a bilayer of MoSSe (Se-Mo-S from the bottom) on MoSSe (S-Mo-Se from the bottom) in AbA BcB stacking, sites lettered from the bottom, anions in capitals; HSE06 on r²SCAN+rVV10 geometries (remark: not checked against measurements); E<sub>VBM</sub>(Γ) − E<sub>vac</sub> (top side) -6.311 eV; fraction of the VBM state localized on layer 1 from the bottom 46 %; fraction of the VBM state localized on layer 2 from the bottom 54 %; vacuum-aligned CBM at K (top-side vacuum reference) -4.445 eV; wavefunction weight on layer 1 from the bottom at the conduction band edge E<sub>c</sub> 100 %; wavefunction weight on layer 2 from the bottom at the conduction band edge E<sub>c</sub> 0.00 %
alpha-aluminium oxide, Si<sub>Al</sub>–Ge<sub>Al</sub> center, charge 0, atom: Si with 6 O at 1.82 Å, part of the defect; HSE06 ΔSCF on r²SCAN geometries (remark: such values missed their lab check; the frozen core may make Si's shifts 10 to 20% too large); ΔE<sub>B</sub>(Si 2p) relative to Si_Al (q = +1) -0.63 eV
CF<sub>3</sub>COOH adsorbed on Ru(0001)-(2×2)-O with 0.25 ML O in hcp hollows, molecular adsorption, coverage 0.99 nm⁻²; r²SCAN+rVV10 (remark: not checked against measurements); adsorption energy E<sub>ads</sub> (negative = exothermic) -1.31 eV
wurtzite-structure AlN containing 16.7 at.% zinc and 16.7 at.% hafnium relative to total cations, (0001) film, +1% biaxial strain, one Al<sub>32</sub>Zn<sub>8</sub>Hf<sub>8</sub>N<sub>48</sub> SQS; r²SCAN+rVV10 (remark: not checked against measurements); ε<sub>11</sub>^S (static, ⊥ c) 9.64; static relative permittivity ε<sub>r</sub> along c at constant strain 13.45
an isolated pair of neutral Zn and La atoms, lowest electronic state found, spin-unrestricted; scalar-relativistic r²SCAN; difference between the numbers of majority- and minority-spin electrons at 2.2 Å 3; difference between the numbers of majority- and minority-spin electrons at 2.4 Å 3; difference between the numbers of majority- and minority-spin electrons at 2.6 Å 3
amorphous 3:1:1 indium-gallium-zinc oxide, In atom (neighbours O at 2.09, 2.10, 2.19, 2.22, 2.32 and 2.62 Å; nearest metal Zn at 2.98 Å; 3.04 Å from the defect) at interstitial H (charge +1; as a hydroxyl; nearest metals In at 2.6 Å, In at 2.6 Å, In at 3.0 Å, Ga at 3.2 Å and In at 3.8 Å); HSE06 ΔSCF on r²SCAN geometries (remark: not checked against measurements; a learned potential made the glass; without the cell's charged background, about 0.2 eV higher per unit of positive charge); indium 3d core-level binding energy minus its mean value in the film without defects 0.43 eV
amorphous 5:1:3 indium-gallium-zinc oxide, In atom (with a share of the trapped electrons; neighbours O at 2.10, 2.21, 2.27, 2.30 and 2.36 Å; nearest metal In at 2.75 Å; 2.64 Å from the defect) at interstitial H (charge -1; as a hydroxyl; nearest metals Zn at 2.6 Å, In at 2.6 Å, Zn at 3.0 Å, In at 3.0 Å and In at 3.2 Å); DFT (r2SCAN) (remark: a learned potential made the glass; it may ionize in a larger cell; metals trap two of the electrons, and in HSE06 such forms are almost never as stable as charge +1; includes a lasting rearrangement of the glass); number of s electrons gained within the atom's sphere on introducing the defect 0.05
α-cristobalite SiO2(101) with 4.9 single silanols per nm², band of the bend of OH bonded to Hf and Si (the lower in wavenumber of 2 such; one mode per cell) at the reacting site before the step Hf-O-H* + HfCl4 → Hf-O-HfCl3* + HCl (earlier: HfCl4 binds at O-H and loses Cl as HCl, then H2O replaces the grafted group's Cl with OH, releasing HCl (three times)), 1.6 nm² cell; DFT (PBEsol) (remark: not checked against measurements; less sure, as it couples to atoms that were held; rough, from few k-points); infrared intensity per cell, sum of the two in-plane polarizations 140 km/mol